Calculated properties

| Crystal | Symmetry | Theory | Shear modulus G [GPa] | Young's modulus of elasticity [GPa] | measured |
|---|---|---|---|---|---|
| V₂Si₃O₉ | P321, No. 150 | r²SCAN+U | 55 | 144 | - |
| NpTa₃B₄O₁₆ | C222, No. 21 | r²SCAN | 144 | 368 | - |
| Cs3CuO3 | P-1 | r²SCAN+U | 12 | 31 | - |
| AlHfTe3 | R-3 | r²SCAN | 13 | 33 | - |
| Pd₂Al | Fm3̄m, No. 225 | GGA-PBEsol | 44 | 121 | - |
| Ni₂HgAl₃ | R3̄m, No. 166 | r²SCAN | 64 | 162 | - |
| TaBi₇H₂ | C2/m, No. 12 | GGA-PBEsol | 15 | 40 | - |
| CaDy₂Ta₂WN₆ | Pnma, No. 62 | r²SCAN | 145 | 356 | - |
| CaMnAlF₇ | P2/m, No. 10 | r²SCAN+U | 35 | 90 | - |
| Cs2Na2Se | R-3m | GGA-PBEsol | 5 | 12 | - |
| InSiPS | P6₃mc, No. 186 | r²SCAN+rVV10 | 22 | 55 | - |
| TiNbTe₄ | P2/m, No. 10 | r²SCAN+D4 | 21 | 50 | - |
| HgCd₂ZnSb₄ | P2₁, No. 4 | r²SCAN | 22 | 58 | - |
| YZr2N3 | P-3m1 | GGA-PBEsol | 153 | 376 | - |
| Tl2BaSnTe4 | P-421c | r²SCAN+rVV10 | 11 | 28 | - |
| InSn₄Sb₇ | P3m1, No. 156 | r²SCAN+rVV10 | 13 | 33 | - |
| NbO2 | I4/mmm | r²SCAN+rVV10 | 36 | 100 | NbO2 (tetragonal, I41/a): shear modulus 97.7 GPa (298 K, Hill average from single-crystal constants, ultrasonic pulse) |
| Cs₈Zn₃BeTi₄O₁₆ | C2, No. 5 | r²SCAN | 24 | 64 | - |
| TeSe₂ | P1̄, No. 2 | r²SCAN+rVV10 | 14 | 33 | - |
| ScNb₁₃N | P4/mmm, No. 123 | r²SCAN | 23 | 67 | - |
| Al₅(SH)S₇ | P1, No. 1 | r²SCAN | 24 | 59 | - |
| YCuZn₂Te₄ | R3m, No. 160 | r²SCAN+rVV10 | 25 | 66 | - |
| HgB₂Se₂ | P3̄m1, No. 164 | r²SCAN+rVV10 | 26 | 66 | - |
| SrCu₈Au₄Zn | I4/mcm, No. 140 | r²SCAN | 34 | 94 | - |
| GaPON₂ | P2₁, No. 4 | r²SCAN | 70 | 166 | - |
| LiGe | P4/mmm | r²SCAN | 38 | 93 | - |
| CoRhAl6 | P31m | r²SCAN | 73 | 186 | - |
| HgZn₇Se₄S₄ | P4̄2m, No. 111 | r²SCAN | 29 | 76 | - |
| ReTeSe | F4̄3m, No. 216 | r²SCAN | 49 | 123 | - |
| Hg₂SiSe₄ | Pc, No. 7 | r²SCAN+rVV10 | 18 | 46 | - |
| Sc3Pd7Au2 | Cmmm | r²SCAN+rVV10 | 80 | 208 | - |
| SnO | R3, No. 146 | r²SCAN+rVV10 | 23 | 57 | - |